{"formula": "NiAs-type SnCu", "sg": "P63/mmc", "case": "Ag substituting for Sn, 1 in 16", "xc": "v2-sregTM", "density of states within about 0.4 eV of the Fermi level [states/eV per atom]": 0.318}
{"formula": "ZrAuGa", "sg": "Pnma", "case": "(110) surface, 6.9 Å film", "xc": "HSEsol+SOC", "work function [eV]": 4.20}
{"formula": "In2Al5AsSb6", "sg": "Imm2", "case": "neutral indium on the aluminum site (In_Al) (site 2 of 5), 28-atom cell, from the pure elements", "xc": "LDA", "remark": "doubtful: it includes the strain energy of another functional's geometry", "formation energy [eV]": 0.07}
{"formula": "TaMoIr2 intermetallic", "sg": "P4/mmm", "xc": "PBEsol", "density of states within about 0.4 eV of the Fermi level [states/eV per atom]": 0.767}